| Crystal | Symmetry | Theory | Result |
|---|---|---|---|
| orthorhombic W2RhPt | Cmmm, no. 65 | DFT-r2SCAN | states at Fermi level with spin-orbit coupling 0.59 per eV per atom; cohesive energy with spin-orbit coupling 6.56 eV/atom |
| monoclinic C4HClN2S2 | P21/c, no. 14 | r2SCAN+rVV10 shifted to the HSE06 gap | refractive index at long wavelengths 2.11; electronic permittivity 4.44; refractive index at 589 nm 2.48; birefringence at long wavelengths 0.802; birefringence at 589 nm 1.339; onset of direct absorption at 1 per μm 2.34 eV |